Calculated properties

crystal & case & theory & remark & log₁₀ of the net reaction rate per surface site (s⁻¹) at 150 °C, side reactions ignored & log₁₀ of the net reaction rate per surface site (s⁻¹) at 250 °C, side reactions ignored & log₁₀ of the net reaction rate per surface site (s⁻¹) at 350 °C, side reactions ignored \\
\hline
amorphous SiO$_2$ with 4.1×10¹⁴ OH/cm² & reaction Ru(chd)(CO)3 → Ru(chd)(CO)2* + CO (Ru(chd)(CO)3 = tricarbonyl(1,3-cyclohexadiene)ruthenium) at a full inhibitor layer of acetic acid (bound by AcOH + OH* → C2H3O2* + H2O; 3.4 per nm²), 1.45 nm² periodic slab, gas held at 10 Pa & transition-state theory on r2SCAN+rVV10 & not checked against measurements; one patch of a glass that a learned potential made; the slab has a lower form; with estimated vibrations & -12.9 & -10.5 & -8.9 \\